formula	space group	system	method	real part of the film's complex refractive index at 190 nm	Im(ñ) of the film at 190 nm
GeSi₆Se₁₂S₂	I4̄	gap: HSE06, wavelength: 190, period: 100, width: 30, height: 150	r2SCAN with the gap of HSE06, with independent particles	2.26	1.21